First-principles data

Compound & Symmetry & Case & Theory & Remark & Result \\
\hline
C & Fd-3m & Co on C's site, net spin 1 μB at charge 0 and 2 μB at charge -1 & hybrid DFT (HSE06) & - & ΔQ (0/-1) 0.86 amu^½ Å; max. atomic displacement, 0/-1 0.09 Å \\
the gas-phase insertion SiH(CH3)3 + SiCl2 → CH3Si(CH3)2SiHCl2 & - & - & PBE0-D3(BJ)//ωB97X-D3(BJ) & the same calculation in ωB97M-V missed its lab check on activation energies & enthalpic barrier at 298 K from infinitely separated reactants along the singlet reaction path 25.6 kJ mol⁻¹ \\